First-principles data

When 3C-SiC (F$\bar{4}$3m) (+3% [110] uniaxial strain, lateral dimensions fixed) is calculated with PBE, the static dielectric constant is 10.5. Experimentally, unstrained SiC (3C, F-43m) has a static permittivity of 9.52 (298 K). We ran PBEsol on InAl3B2N6 (Cm) and found that its ΔE$_f$ is -0.72 eV atom⁻¹. We ran PBE on ZnCr2Se4 (Fd-3m) and found that its largest local spin magnetic moment μ$_{spin}$ is 2.964 μ_B. Experiment gives it an ordered moment of 3 μB (for Cr, 4.2 K). We ran LDA on rhombohedral Hf$_5$Al$_2$C$_3$ (R$\bar{3}$m) and found that its near-Fermi-level density of states (DOS, window half-width ≈ 0.2 eV) is 0.270 states/eV per atom. When trigonal ordered Ga$_{0.625}$Al$_{0.375}$Se$_{0.75}$S$_{0.25}$ (P3m1) is calculated with SevenNet-0+D3(BJ) (machine-learned potential), the ΔE$_f$ is -0.65 eV atom⁻¹. We ran PBEsol on tetragonal GaSb (P4/mmm) (at the lattice parameters of AlSb) and found that its frequency of the lowest Γ-point optical mode (negative values denote imaginary frequencies) is 91.10 1/cm. We ran GW (G0W0 from PBE) on ZnWO4 (F-43m) and found that its calculated direct band gap is 6.954 eV. We ran LDA on trigonal ordered Hf$_{1.5}$Zr$_{1.5}$C$_2$ (P3m1) and found that its near-Fermi-level density of states (DOS, window half-width ≈ 0.2 eV) is 0.253 states/eV per atom.